First-principles data

compound; symmetry; theory; electronic density of states at the Fermi level N(EF) [per eV per atom]
K3AgMn2Br9; P-3m1; r²SCAN+U+rVV10; 0.13
Zn4CuMg8; I4/m, No. 87; r²SCAN; 0.33
OsScBiO6; P-31c, No. 163; r²SCAN; 0.39
Cu4Pd15Cr; P4/mmm, No. 123; r²SCAN; 1.18